First-principles data

When a film of hexagonal MoS2(0001) on ZrOS(110) is calculated with r2SCAN+rVV10 with HSE06 band edges, the valence band offset of MoS2 with respect to ZrOS is 0.997 eV and the conduction band offset of MoS2 with respect to ZrOS is -1.04 eV. When Pd3Sn(111) on a hexagonal MoTe2(0001) substrate is calculated with r2SCAN+rVV10 with HSE06 band edges (remark: this method failed a lab check: a barrier's change between two metals on one substrate), the barrier height ΦBn is 0.369 eV and the barrier height ΦBp is 0.840 eV.